Simulation summary

rhombohedral La$_2$MnO$_6$Si [R$\bar{3}$] by r²SCAN+U => ρ 6.51 g/cm3, decomposition energy ΔE$_d$ (compound minus competing phases) 78 meV atom⁻¹